Calculated properties

When Ba2Pt2RhAuB4 [C222] is calculated with PBEsol, the V/N is 17.4 Å³ per atom.
When Mo3SnS6Se2 [P3m1] is calculated with rVV10, the single-crystal elastic constant C33 is 54.52 GPa, the single-crystal elastic constant C44 is 2.76 GPa and the ν_H is 0.327.
We ran LDA on BaWS4 [I4_1/a] and found that its V/N is 26.5 Å³ per atom.
We ran r2SCAN on HgSiF6 (mercuric fluorosilicate) [R-3] (on the lattice of HgGeF6) and found that its frequency of the lowest Γ-point optical mode (negative values denote imaginary frequencies) is 96.66 cm⁻¹, its mean clamped-ion dielectric constant is 2.298, its n_avg (long-wavelength limit, mean over directions) is 1.516 and its birefringence Δn (n_e − n_o) is 0.026.
We ran LDA on Ag2GaBS4 [I-4] and found that its hole effective mass m_h* harmonically averaged over directions is 0.718 m_e, its Voigt–Reuss–Hill shear modulus is 25.09 GPa, its E_VRH is 69.25 GPa, its single-crystal elastic constant C11 is 126.2 GPa and its single-crystal elastic constant C12 is 86.06 GPa.
When ordered Rb0.5K0.5Sr0.75Ca0.25Sb [Fmm2] is calculated with r2SCAN, the mean clamped-ion dielectric constant is 5.415 and the n_avg (long-wavelength limit, mean over directions) is 2.327.
We ran PBEsol on RhCdAuZn3 [I4/mmm] and found that its E_f is -0.22 eV/atom.
We ran r2SCAN on LiGaSTe [I2_12_12_1] and found that its frequency of the lowest Γ-point optical mode (negative values denote imaginary frequencies) is 74.75 cm⁻¹.
We ran MS0 on CdIr2Sn2 [P-3m1] and found that its V/N is 19.0 Å³ per atom.
We ran PBEsol on Rb2YScSe4 [P2/m] (+2.4% uniaxial strain along [001]) and found that its E_strain is 3.073 meV atom⁻¹ and its uniaxial stress (tension positive) is 1.435 GPa.
When Na2YBiO4 [P2/m] is calculated with SevenNet-l3i5 (machine-learned potential) (remark: without LO-TO splitting), the maximum zone-center phonon frequency (no LO-TO splitting) is 467 cm⁻¹.
When MgCdZnSe2S [P1] is calculated with HISS, the effective mass of electrons is 0.19 m_e.